Simulation summary

Task: estimate the RPBE result for the (010) surface of TiTa6Mo5 (Cmmm) (slab: large).
Answer: RPBE adsorption energy of H -0.88 eV

Q: What does RPBE give for the monoclinic Fe5B2(510) surface (No. 15) (slab: large)?
A: The RPBE adsorption energy of H is -0.66 eV, the RPBE Ead(CH3) is 0.35 eV and the energy of adsorption of H minus that of CH3 using the Hammer–Hansen–Nørskov revised PBE (RPBE) functional is -1.00 eV.

Task: estimate the RPBE result for the (001) surface of Y5AsTe4 (I4/mmm).
Answer: RPBE adsorption energy of H 0.62 eV, RPBE Ead(OH) -0.90 eV and energy of adsorption of H minus that of OH using the Hammer–Hansen–Nørskov revised PBE (RPBE) functional 1.52 eV

Task: estimate the RPBE result for the triclinic Pd7Au4Cd(001) surface (No. 2).
Answer: RPBE adsorption energy of H -0.23 eV

Q: What does RPBE give for the orthorhombic Tm3Cu4Ge4(121) surface (No. 71)?
A: The RPBE adsorption energy of H is -0.295 eV, the RPBE Ead(CO) is -0.61 eV and the energy of adsorption of H minus that of CO using the Hammer–Hansen–Nørskov revised PBE (RPBE) functional is 0.31 eV.

Task: estimate the RPBE result for the (111) surface of Ni3Si (Pm-3m) (slab: large).
Answer: RPBE adsorption energy of H -0.80 eV, RPBE Ead(OH) 0.03 eV and energy of adsorption of H minus that of OH using the Hammer–Hansen–Nørskov revised PBE (RPBE) functional -0.83 eV

Task: estimate the RPBE result for the orthorhombic Zr4GaN2(130) surface (No. 63).
Answer: RPBE adsorption energy of H -1.25 eV

Q: What does RPBE give for the tetragonal ZrTi3As2(001) surface (No. 107) (slab: large)?
A: The RPBE adsorption energy of H is -0.611 eV.

Q: What does RPBE give for the rhombohedral Mn6Fe7(0001) surface (No. 166)?
A: The RPBE adsorption energy of H is -0.551 eV.

Q: What does RPBE give for the (100) surface of NiSbSe (P213)?
A: The RPBE adsorption energy of H is 0.23 eV.

Task: estimate the RPBE result for the (11-20) surface of Cd5Te4Se (P3m1) (remark: relaxed again to a volume 10% larger than its try's).
Answer: RPBE adsorption energy of H 1.34 eV

Q: What does RPBE give for the orthorhombic GdNi2Cd(001) surface (No. 51)?
A: The RPBE adsorption energy of H is -0.25 eV, the RPBE adsorption energy of O is -1.51 eV and the DFT-RPBE ΔΔE_ads(H − O) is 1.27 eV.